Simulation summary

[DFT (PBE)] RbLiCrO4 (#159): D_calc = 2.86 g cm⁻³, formation energy with respect to competing phases = -17 meV atom⁻¹, cohesive energy (E_coh) = 4.79 eV atom⁻¹
[r2SCAN meta-GGA] Hf2Zr (Pmma): D_calc = 11.10 g cm⁻³, formation energy with respect to competing phases = 13 meV atom⁻¹, cohesive energy (E_coh) = 6.14 eV atom⁻¹, density of states at the Fermi level = 0.61 per eV per atom
[r2SCAN meta-GGA] Fe3Co4As (#229): D_calc = 8.51 g cm⁻³, formation energy with respect to competing phases = 80 meV atom⁻¹, cohesive energy (E_coh) = 4.61 eV atom⁻¹, density of states at the Fermi level = 0.40 per eV per atom
[r²SCAN+rVV10] BiAs2Te3I3 (#12): D_calc = 6.11 g cm⁻³, formation energy with respect to competing phases = 30 meV atom⁻¹, cohesive energy (E_coh) = 2.48 eV atom⁻¹
[r2SCAN meta-GGA] MoFe2 Laves phase (P63/mmc): D_calc = 8.81 g cm⁻³, formation energy with respect to competing phases = 141 meV atom⁻¹, cohesive energy (E_coh) = 4.85 eV atom⁻¹, density of states at the Fermi level = 0.70 per eV per atom
[r²SCAN+rVV10] CsSrBi (#62): D_calc = 5.25 g cm⁻³, formation energy with respect to competing phases = 6 meV atom⁻¹, cohesive energy (E_coh) = 2.66 eV atom⁻¹
[r2SCAN meta-GGA] Na5Fe6Ge2As4 (#8): D_calc = 4.42 g cm⁻³, cohesive energy (E_coh) = 3.33 eV atom⁻¹, density of states at the Fermi level = 0.212 per eV per atom
[r2SCAN meta-GGA] Pd2InGa (#4): D_calc = 10.06 g cm⁻³, cohesive energy (E_coh) = 3.94 eV atom⁻¹, density of states at the Fermi level = 0.288 per eV per atom